Computed values

Nb4Ga2CN (P-3m1); r2SCAN; states at the Fermi level per eV per atom of its element (Nb 4d): 0.57; states at the Fermi level per eV per atom of its element (Ga 4s): 0.006; states at the Fermi level per eV per atom of its element (Ga 4p): 0.062; states at the Fermi level per eV per atom of its element (C 2p): 0.063; states at the Fermi level per eV per atom of its element (N 2p): 0.085
IrNa₃H₆ (Pnma, no. 62); r2SCAN; elastic constant (C11): 60.7 GPa; elastic constant (C12): 6.3 GPa; elastic constant (C13): 22.1 GPa; elastic constant (C22): 68.7 GPa; elastic constant (C23): 19.2 GPa; elastic constant (C33): 60.9 GPa
Ga₂Ir₂MgSr (P-3m1, no. 164); r2SCAN; colour CIELAB (L*): 79; colour CIELAB (a*): -2; colour CIELAB (b*): 4; colour CIELAB (C*): 4
Cs2RbFe(CN)6 (P21/c); r2SCAN; formation energy: -0.20 eV per atom
RuBa₃NaO₆ (R-3c, no. 167); r2SCAN; gap slope with pressure: -7.3 meV/GPa; calculated gap slope with log volume: 0.68 eV; calculated least direct gap slope with log volume: 0.76 eV; log moment slope with log volume: 0.09; hydrostatic bulk modulus: 93.3 GPa
Y₃SrS₄ (Cmmm, no. 65); r2SCAN; bulk modulus: 86 GPa
FeZr₂P (P2₁/m, no. 11); r2SCAN; resistivity times mean free path along worst axis: 48.7 ×10⁻¹⁶ Ω m²
U₂Lu₃O₁₀ (C2/m, no. 12); r²SCAN+U; other spins edge below the valence band top: 1.02 eV; other spins edge above the conduction band bottom: 0.94 eV
Rb3InBi2 (Ibam); r²SCAN+rVV10; volume: 44.7 Å³ per atom
Ga₄ZnAs₄S (R3m, no. 160); r2SCAN; electron density of states mass: 0.078 m_e; effective density of conduction states at 300 K: 5.4e+17 per cm³; distance to the next conduction band: 0.22 eV; hole mass: 0.56 m_e; hole density of states mass: 1.3 m_e; effective density of valence states at 300 K: 3.5e+19 per cm³
BiIn₈ (I4/mmm, no. 139); r2SCAN; width of hyperbolic range: 0.00 eV; mean interband ε2 from 800 to 2500 nm: 63
Sn₃RaBr₈ (R-3m, no. 166); r²SCAN with spin–orbit coupling; valence spin splitting: 0.00 meV; valence spin splitting coefficient α: 0.00 eV Å; conduction spin splitting: 0.00 meV; conduction spin splitting coefficient α: 0.00 eV Å
Na3BN2 (P21/c); r2SCAN; hole mass (at 7° from c): 2.9 m_e; hole mass (at 7° from the normal to the bc plane): 4.3 m_e; hole mass (along b): 6.0 m_e
ZnAcGeH (P3m1, no. 156); r2SCAN; r2SCAN gap without the coupling: 0.54 eV
C₁₂H₂₂Br₂MgN₁₀O₆ (P-1, no. 2); r²SCAN+rVV10; nearest neighbours (O–H): 0.97 Å; nearest neighbours (N–H): 1.04 Å; nearest neighbours (C–H): 1.08 Å; nearest neighbours (N–N): 1.31 Å; nearest neighbours (C–N): 1.33 Å; nearest neighbours (C–C): 1.38 Å
BaU2O7 (I41/amd); r2SCAN; field gradient Vzz (Ba): 1.61 ×10²¹ V/m²; field gradient's asymmetry (Ba): 0.00; quadrupole coupling size (Ba): 9.18 MHz; highest NQR line (Ba): 4.59 MHz; field gradient Vzz (U): -85.8 ×10²¹ V/m²; field gradient's asymmetry (U): 0.16
Zn₂RuMg₈ (C2/m, no. 12); r2SCAN; resistivity times mean free path along worst axis: 20.8 ×10⁻¹⁶ Ω m²
Mg4AuGa (P4/mmm); r2SCAN; resistivity times mean free path along worst axis: 14.7 ×10⁻¹⁶ Ω m²
Al₇InLa₈O₂₄ (Pm-3m, no. 221); r2SCAN; field gradient Vzz (La): 2.65 ×10²¹ V/m²; field gradient's asymmetry (La): 0.00; quadrupole coupling size (La): 13.2 MHz; highest NQR line (La): 2.83 MHz; field gradient Vzz (In): 0.00 ×10²¹ V/m²
ZrMg₂N₂ (P-3m1, no. 164); HSE06; calculated band gap: 0.00 eV
C20H14F4O4 (P-1); HSE06; calculated least direct gap: 3.03 eV; calculated band gap with spin-orbit coupling: 3.01 eV
Ga₄Au₂YSr (Amm2, no. 38); r2SCAN; mean Bader basin volume (Sr): 17.1 Å³; mean Bader basin volume (Y): 16.3 Å³; mean Bader basin volume (Au): 25.9 Å³; mean Bader basin volume (Ga): 18.8 Å³
RhNiTa₂ (I4/mmm, no. 139); r2SCAN; electrons per atom (filled shells, Ta 5d): 4.0; band centre from the Fermi level (filled shells, Ta 5d): -2.64 eV; electrons per atom (filled shells, Ni 3d): 8.8; band centre from the Fermi level (filled shells, Ni 3d): -2.20 eV; electrons per atom (filled shells, Rh 4d): 8.2; band centre from the Fermi level (filled shells, Rh 4d): -3.40 eV
TaV6Ru5 (Immm); r2SCAN; mean Bader basin volume (Ta): 15.9 Å³; mean Bader basin volume (V): 9.7 Å³; mean Bader basin volume (Ru): 18.0 Å³